Calculated properties

formula & symmetry & theory & density of states within about 0.2 eV of the Fermi level [states/eV per atom] \\
\hline
CoP (cobalt monophosphide) & Pnma & GGA-PBE & 0.511 \\